formula & system & method & remark & result \\
\hline
wurtzite AlN containing 41.7 at.% scandium relative to total cations & (0001) epitaxial film, -1% biaxial strain, alloy modeled by one Al$_{28}$Sc$_{20}$N$_{48}$ SQS & r2SCAN+rVV10 & not checked against measurements & lattice parameter a 3.275 angstrom; c-axis lattice parameter 5.054 angstrom \\
wurtzite GaN containing 16.7 at.% boron relative to total cations & (0001) epitaxial film, 0% biaxial strain, alloy modeled by one Ga$_{40}$B$_{8}$N$_{48}$ SQS & LDA & not checked against measurements & lattice parameter a 3.049 angstrom; c-axis lattice parameter 4.985 angstrom \\
cubic zinc-blende Al$_{0.67}$Sc$_{0.33}$N with 25% of the cations substituted by Ga & 0 GPa, Al$_{20}$Sc$_{16}$Ga$_{12}$N$_{48}$ quasirandom supercell, single configuration & LDA & - & lattice parameter a 4.524 angstrom \\
rutile TiO$_{2}$ codoped with 1 In_Ti and 1 Sb_Ti per 8 f.u. & minimum-energy configuration among those examined, no residual stress, sp. gr. Cm, rutile parent-cell axes (a ≤ b) & r2SCAN+rVV10 & not checked against measurements & lattice parameter a 4.639 angstrom; cell parameter along the b axis 4.639 angstrom; c-axis lattice constant 3.017 angstrom; unit-cell volume per formula unit (V/Z) 32.48 Å^3; greatest deviation of any interaxial angle from 90° 0.2 ° \\